Computed values

* Ti3Ir (space group Immm): RPA@PBEsol (remark: doubtful: it includes the strain energy of another functional's geometry) enthalpy of formation -0.54 eV/atom
* Ni2AuAgSn4 (space group P2/m): r2SCAN+rVV10 enthalpy of formation -0.15 eV/atom